r2SCAN molecular dynamics predicts that one impact of a neutral 25 eV F atom on fluorinated (-111)-oriented surface of monoclinic-phase HfO2 with fluorine at 18.3 atoms per square nanometre (normal incidence at 0 K, aimed 0.1 Å off the highest Hf, the path missing an F 1.8 Å above the top by 0.54 Å and a top-level Hf by 0.10 Å) (remark: one trajectory, not a mean) has a greatest recoil energy of any of the slab's F atoms of 14.22 eV.